Simulation summary

Q: What does r2SCAN ΔSCF give for a Ti atom (bonded to 5 N at 2.05 to 2.12 Å; 2.3 Å from the defect's centre; in the electrode's outer plane) at an O vacancy (2.2 Å into the monoclinic HfO2(010) from the electrode's outer plane) in a stack of MIM structure with a monoclinic HfO2(010) dielectric and TiN(001) electrodes (remark: atoms' shifts narrowly missed their lab check; one small model of the interface; the stack has a lower, rebuilt form)?
A: The Ti 2p3/2 BE (vs. E_F, calibrated to one measured line) is 455.11 eV and the shift in the titanium 2p binding energy from its average in the interior of the electrode in the structure without the defect is 0.02 eV.

Q: What does r2SCAN ΔSCF on r2SCAN+rVV10 geometries give for a surface Ti atom (bonded to 5 O, and to O of the adsorbate; 1.6 Å below the adsorbate-free surface's top heavy atom; one of 2 alike) beside reacted MeSO3H (split into CH3O3S (on Ti) and H (on O)) on hydroxylated (001) surface of anatase TiO2 with 4.7 terminal OH groups per nm² (coverage 0.78 per nm²) (remark: its lab check passed, but had no case like this; the real surface's full reconstruction is left out; its calibration, in a metal, may not carry over; other products may be lower; less sure for a transition metal in a compound)?
A: The BE(Ti 2p3/2) relative to E_vac of the surface prior to adsorption (single-line experimental calibration) is 463.59 eV.

Task: estimate the HSE06 ΔSCF on r2SCAN+rVV10 geometries result for a Ti atom (in C6H18N3Ti; bonded to 3 N, and to 2 O of the surface) of the adsorbed product of the step O-H* + Ti(NMe2)4 → O-Ti(NMe2)3* + HNMe2 on hydroxylated hexagonal La2O3(0001), with 10.0 OH per nm² (coverage 0.83 per nm²) (remark: its lab check passed, but had no case like this; one of several forms of this termination; the surface is metastable, as it has a lower form; its calibration, in a metal, may not carry over; the product may have lower forms; a little less sure, as it converged slowly; less sure for a transition metal in a compound).
Answer: BE(Ti 2p3/2) relative to E_vac of the surface prior to adsorption (single-line experimental calibration) 459.74 eV

Task: estimate the HSE06 ΔSCF on r2SCAN+rVV10 geometries result for a Ti atom (in C9H21O3Ti; bonded to 3 O, and to 2 O of the surface) of reacted Ti(OiPr)4 (split into C9H21O3Ti (on O and Zr) and C3H7O (on Zr)) on bare monoclinic ZrO2(-111) (coverage 0.56 per nm²) (remark: its lab check passed, but had no case like this; its calibration, in a metal, may not carry over; other products may be lower; less sure, as electrons probably drifted into a level that the hole pulls down; less sure for a transition metal in a compound).
Answer: BE(Ti 2p3/2) relative to E_vac of the surface prior to adsorption (single-line experimental calibration) 462.87 eV

Task: estimate the PBEsol ΔSCF on r2SCAN+rVV10 geometries result for a surface Ti atom (bonded to H and 8 Si, and to Si of the adsorbate; level with the adsorbate-free surface's top heavy atom) beside intact adsorbed SiH2 on clean C54 TiSi2(001) surface (coverage 0.64 per nm²) (remark: its lab check passed, but had no case like this; the thin slab distorts; the surface is metastable, as it has a lower form; its calibration, in a metal, may not carry over).
Answer: Ti 2p3/2 binding energy (referenced to the Fermi level, calibrated to one measured line) 453.74 eV

Q: What does PBEsol ΔSCF on r2SCAN+rVV10 geometries give for a surface Ti atom (bonded to 3 N, and to F of the adsorbate; 0.7 Å above the adsorbate-free surface's top heavy atom) beside reacted NF3 (split into F2HN (with H from the slab, with no bond to the surface) and F (on Ti)) on TiN(111) with a complete NH monolayer at the would-be N positions (coverage 1.08 per nm²) (remark: its lab check passed, but had no case like this; an idealized termination; its calibration, in a metal, may not carry over; other products may be lower)?
A: The Ti 2p3/2 binding energy (referenced to the Fermi level, calibrated to one measured line) is 455.54 eV.

Q: What does r2SCAN ΔSCF give for a Ti atom (bonded to 5 N at 1.99 to 2.16 Å; 2.2 Å from the defect's centre; in the electrode's outer plane) at C on O's site (in the electrode's outer plane) in a stack of amorphous Ta2O5 between TiN(001) electrodes with 5.2 more O per nm² (remark: atoms' shifts narrowly missed their lab check; one small model of the interface; includes a wider rearrangement of the stack; atoms move off their sites)?
A: The Ti 2p3/2 BE (vs. E_F, calibrated to one measured line) is 455.56 eV and the shift in the titanium 2p binding energy from its average in the interior of the electrode in the structure without the defect is 0.51 eV.

Q: What does PBEsol ΔSCF on r2SCAN+rVV10 geometries give for a Ti atom (in Cl3Ti; bonded to 3 Cl, and to S of the surface) of the adsorbed product of the step S-H* + TiCl4 → S-TiCl3* + HCl on (SH + H)/Ge(100)-(2×1) (one pair per dimer, all SH on one side of the row) (coverage 0.78 per nm²) (remark: its lab check passed, but had no case like this; its calibration, in a metal, may not carry over; the product may have lower forms; less sure, as electrons probably drifted into a level that the hole pulls down; less sure for a transition metal in a compound)?
A: The BE(Ti 2p3/2) relative to E_vac of the surface prior to adsorption (single-line experimental calibration) is 461.42 eV.

Task: estimate the PBEsol ΔSCF on r2SCAN+rVV10 geometries result for a surface Ti atom (bonded to 11 Ti, and to Mo and Cl of the adsorbate; 0.3 Å below the adsorbate-free surface's top heavy atom) beside the adsorbed product of the step MoCl5 → MoCl4* + Cl* on bare Ti(0001) (coverage 0.84 per nm²) (remark: its lab check passed, but had no case like this; the product may have lower forms).
Answer: Ti 2p3/2 binding energy (referenced to the Fermi level, calibrated to one measured line) 453.42 eV and ΔBE(Ti 2p3/2) vs. the substrate peak -0.32 eV

Task: estimate the HSE06 ΔSCF on r2SCAN+rVV10 geometries result for a Ti atom (in C6H18N3Ti; bonded to 3 N, and to O of the surface) of the adsorbed product of the step O-H* + Ti(NMe2)4 → O-Ti(NMe2)3* + HNMe2 on AlN(10-10) slab with each top Al terminated by a single OH and each top N by a single H (coverage 1.08 per nm²) (remark: its lab check passed, but had no case like this; the surface is metastable, as it has a lower form; its calibration, in a metal, may not carry over; the product may have lower forms; less sure for a transition metal in a compound).
Answer: BE(Ti 2p3/2) relative to E_vac of the surface prior to adsorption (single-line experimental calibration) 461.10 eV

Task: estimate the HSE06 ΔSCF on r2SCAN+rVV10 geometries result for a Ti atom (bonded to 4 N, and to N of the surface) of intact adsorbed Ti(NMe2)4 on clean GaN(10-10) surface (coverage 1.01 per nm²) (remark: its lab check passed, but had no case like this; partly dissociated, with a bond stretched by over 18%; its calibration, in a metal, may not carry over; less sure, as electrons probably drifted into a level that the hole pulls down; less sure for a transition metal in a compound).
Answer: BE(Ti 2p3/2) relative to E_vac of the surface prior to adsorption (single-line experimental calibration) 461.55 eV

Task: estimate the PBEsol ΔSCF on r2SCAN+rVV10 geometries result for a Ti atom (in C6H18N3Ti; bonded to 3 N, and to P of the surface) of the adsorbed product of the step Ti(NMe2)4 → Ti(NMe2)3* + NMe2* on clean InP(110) surface (coverage 0.68 per nm²) (remark: its lab check passed, but had no case like this; its calibration, in a metal, may not carry over; the product may have lower forms; less sure, as electrons probably drifted into a level that the hole pulls down; less sure for a transition metal in a compound).
Answer: BE(Ti 2p3/2) relative to E_vac of the surface prior to adsorption (single-line experimental calibration) 460.52 eV

Task: estimate the LAK ΔSCF on r2SCAN geometries result for a Ti atom (bonded to 1 O at 2.05 Å and 5 N at 2.08 to 2.15 Å; bonded to the added O; 4.2 Å into the electrode from the electrode's other outer plane) at interstitial O (2.4 Å into the electrode from the electrode's outer plane) in a stack of TiN(001)/m-ZrO2(010)/TiN(001) stack with 5.5 extra O atoms per nm² (remark: atoms' shifts narrowly missed their lab check; one small model of the interface; includes a wider rearrangement of the stack; atoms move off their sites).
Answer: Ti 2p3/2 BE (vs. E_F, calibrated to one measured line) 455.01 eV and shift in the titanium 2p binding energy from its average in the interior of the electrode in the structure without the defect 0.09 eV

Q: What does PBEsol ΔSCF on r2SCAN+rVV10 geometries give for a Ti atom (bonded to 4 F, and to 2 O of the surface) of intact adsorbed TiF4 on a-HfO2 with OH coverage of 6.7 nm⁻² (coverage 0.84 per nm²) (remark: its lab check passed, but had no case like this; one small patch, and a learned potential made the glass; partly dissociated, with a bond stretched by over 18%; its calibration, in a metal, may not carry over; a bond of the surface opens; less sure, as electrons probably drifted into a level that the hole pulls down; less sure for a transition metal in a compound)?
A: The BE(Ti 2p3/2) relative to E_vac of the surface prior to adsorption (single-line experimental calibration) is 463.30 eV.

Q: What does PBEsol ΔSCF on r2SCAN geometries give for a Ti atom (bonded to 4 N at 1.94 to 2.14 Å and 1 O at 2.23 Å; 2.8 Å from the defect's centre; in the electrode's outer plane) at Al on N's site (2.0 Å into the amorphous SiO2 from the electrode's outer plane) in a stack of a-SiO2 between two TiN(001) contacts (1.7 extra O/nm²) (remark: atoms' shifts narrowly missed their lab check; one small model of the interface; atoms move off their sites)?
A: The Ti 2p3/2 BE (vs. E_F, calibrated to one measured line) is 455.47 eV, the shift in the titanium 2p binding energy from its average in the interior of the electrode in the structure without the defect is -0.08 eV, the Ti 2p binding energy shift due to initial-state effects, relative to the line averaged over the electrode interior before the defect is introduced is -0.08 eV and the final-state contribution to the Ti 2p core-level shift relative to the mean line inside the electrode without the defect is 0.00 eV.

Task: estimate the RPBE ΔSCF on r2SCAN+rVV10 geometries result for a Ti atom (in Br2Ti; bonded to 2 Br, and to 4 W of the surface) of reacted TiBr4 (split into Br2Ti (on W) and 2 × Br (on W)) on uncovered (110) face of tungsten (coverage 0.88 per nm²) (remark: its lab check passed, but had no case like this; its calibration, in a metal, may not carry over; other products may be lower; less sure for a transition metal in a compound).
Answer: Ti 2p3/2 binding energy (referenced to the Fermi level, calibrated to one measured line) 454.15 eV